At the r2SCAN level, Ga4CdSb4Te in R3m (in the CdGa4Sb4Se lattice) shows a ⟨d_NN⟩ of 2.633 Å and an average nearest-neighbor distance at the 4-coordinate Te site of 2.738 Å. According to HSE06, chalcopyrite ZnSiSb2 (under biaxial strain of +1% in the (100) plane, other dimensions fixed) has a ⟨d_NN⟩ of 2.620 Å, a shortest Zn–X distance (X in the first shell) of 2.663 Å and a maximum first-shell bond length around zinc of 2.665 Å. At the r2SCAN level, Sc2SiTe in R-3m (under biaxial strain of +2% in the (10-10) plane, other dimensions fixed) shows a ⟨d_NN⟩ of 2.808 Å, a shortest Te–X distance (X in the first shell) of 3.018 Å and a maximum first-shell bond length around tellurium of 3.050 Å. At the HSE06 level, LuScNb2O8 (lutetium scandium niobium oxide) in I-4m2 (in the LuScV2O8 lattice) shows a ⟨d_NN⟩ of 1.850 Å and an average nearest-neighbor distance at the 4-coordinate Nb site of 1.798 Å. At the r2SCAN level, CdBaPH in P6_3mc (in the BaCaPH lattice) shows a ⟨d_NN⟩ of 2.385 Å and an average distance from the Cd site to its first coordination shell of 1.902 Å. At the r2SCAN level, PdNiSn intermetallic in P4_2/mmc (in the CuNiSn lattice) shows a ⟨d_NN⟩ of 2.510 Å and an average nearest-neighbor distance at the 10-coordinate Pd site of 2.741 Å. According to r2SCAN, antiperovskite InLa3O in Pm-3m (+2.25% strain along [110], no Poisson relaxation) has a ⟨d_NN⟩ of 2.765 Å, a shortest In–X distance (X in the first shell) of 3.597 Å and a maximum first-shell bond length around indium of 3.677 Å. At the r2SCAN level, MgAlIn2 intermetallic in I-4m2 (under biaxial strain of +3% in the (001) plane, other dimensions fixed) shows a ⟨d_NN⟩ of 3.181 Å, a shortest Mg–X distance (X in the first shell) of 3.181 Å and a maximum first-shell bond length around magnesium of 3.222 Å.